First-principles data

According to hybrid DFT (HSE06), CdMgS2 (P3m1, trigonal) has a computed direct gap Eg^dir of 3.06 eV.
According to DFT-PBE, B10N2Ti7 (R-3m, rhombohedral) has a V/N of 8.8 Å³/atom.
According to DFT (r2SCAN), TlLuF4 (I4/mcm) has a net magnetic moment μ of 0.00 μB per atom.
According to DFT (r2SCAN), Al2MgS4 (Imma, orthorhombic) has a net magnetic moment μ of 0.00 μB per atom.
In experiments on AlLaO3 (R-3c), the band gap is 5.6 eV (perovskite). According to hybrid DFT (HSE06), rhombohedral AlLaO3 has a computed direct gap Eg^dir of 5.38 eV.
At the DFT (r2SCAN) level, O6PbTa2 (P63/mcm, hexagonal) shows an E_form of -2.73 eV atom⁻¹.
At the DFT (r2SCAN) level, La3N5W (I4/mcm, tetragonal) shows a density of 7.82 g/cm^3 and an atomisation energy per atom of 6.29 eV atom⁻¹.
At the r²SCAN+rVV10 level, BiBrO2Zn (P4mm, tetragonal) shows a V/N of 18.8 Å³/atom.
According to DFT (r2SCAN), Gd2Te4Zn (Fd-3m, cubic) has a computed electronic band gap of 0.00 eV.
At the DFT (LDA) level, Si4YZr3 (Pmma, orthorhombic) (compare: mixture) shows a LDA-calculated energy gap of 0.00 eV.
According to r²SCAN+U, F3KV (P63/mmc, hexagonal) has a computed direct gap Eg^dir of 2.84 eV.
At the DFT-PBE level, GeN2Sr (P21/c, monoclinic) shows a density of 5.00 g/cm^3, an energy relative to competing phases of -88 meV per atom and an atomisation energy per atom of 4.49 eV atom⁻¹.
At the DFT-PBE level, CoFe3Si4 (R3, rhombohedral) shows a maximum local magnetic moment of 0.81 μB, a Js of 0.34 T, an absolute DOS spin polarization at EF of 25 % and an energy of the lowest non-ferromagnetic order relative to the ferromagnetic state of 12 meV per magnetic atom.
At the HSEsol level, AuK2Sb (Cmcm, orthorhombic) shows a net magnetic moment μ of 0.00 μB per atom.
At the r²SCAN linear response, Monte Carlo level, CoCs2F6Pd (Fm-3m, cubic) (transition: Curie) shows a Curie temperature from linear-response exchange parameters of 392 K.
According to DFT (r2SCAN), AuCu2Zn (P4/nmm, tetragonal) has a V/N of 13.5 Å³/atom.
According to DFT (r2SCAN), FeMoO4 (I41md) has a V/N of 10.8 Å³/atom.
According to DFT-PBE, KNi2Te3 (P-3m1, trigonal) has an E_form of -0.38 eV atom⁻¹.
At the r²SCAN+rVV10 level, CuLiO2 (Fd-3m, cubic) shows an energy of the lowest non-ferromagnetic order relative to the ferromagnetic state of 19 meV per magnetic atom.
According to DFT (r2SCAN), LaMn2As2 (I4/mmm) has a maximum local magnetic moment of 3.77 μB, a Js of 0.00 T, an absolute DOS spin polarization at EF of 0.0 % and an energy of the lowest non-ferromagnetic order relative to the ferromagnetic state of -239.7 meV per magnetic atom.
At the DFT (r2SCAN) level, CoK2MnS4 (P2/c, monoclinic) shows a maximum local magnetic moment of 3.10 μB, a Js of 0.00 T and an energy of the lowest non-ferromagnetic order relative to the ferromagnetic state of -272 meV per magnetic atom.
According to hybrid DFT (HSE06), CoMnN3P (Cc, monoclinic) has a computed direct gap Eg^dir of 3.03 eV.
At the hybrid DFT (HSE06) level, LuN3Zn3 (P63/mmc, hexagonal) shows a V/N of 12.1 Å³/atom.
At the GW (G0W0@r²SCAN) level, F2O2PTl (P-1, triclinic) (start: r²SCAN) shows a computed electronic band gap of 7.25 eV.
At the r²SCAN+U+rVV10 level, CsVMoCl6 (P3m1) shows a density of 3.04 g/cm^3 and an energy relative to competing phases of 32 meV per atom.
According to vdW-DF3-opt2, ClInO (Pmmn, orthorhombic) has a computed electronic band gap of 2.32 eV.
At the DFT (r2SCAN) level, AsNiU (P63/mmc, hexagonal) shows an energy release (−ΔE) for reaction with water ice of 3.05 eV per molecule.
According to r²SCAN+D4, alpha-INZr (Pmmn, orthorhombic) has an E_form of -1.68 eV atom⁻¹.
At the DFT (r2SCAN) level, AuPt (P3m1, trigonal) shows a density of 19.89 g/cm^3, an energy relative to competing phases of 20 meV per atom, an atomisation energy per atom of 4.53 eV atom⁻¹ and a DOS at the Fermi level of 0.97 per eV per atom.
At the r²SCAN+rVV10 level, Bi2HgRa2 (I4/mmm, tetragonal) shows a V/N of 49.0 Å³/atom.
According to DFT-PBE, K2O6TeTi (Fm-3m, cubic) has an E_form of -1.84 eV atom⁻¹.
According to r²SCAN+U, Co2Fe2Li3O8 (C2/m, monoclinic) has a V/N of 8.8 Å³/atom.